DFT results

- Sr2HfSe4 [#139]: r2SCAN meta-GGA hole mass (harmonic mean over directions) 0.662 m_e
- AgCuMgSiSe4 [#82]: optPBE-vdW electron effective mass 0.11 electron masses